LaPdIn2 [Cmcm, no. 63] was studied in r²SCAN+D3(BJ)+SOC, where its density of states within about 0.2 eV of the Fermi level equals 0.688 states/eV per atom.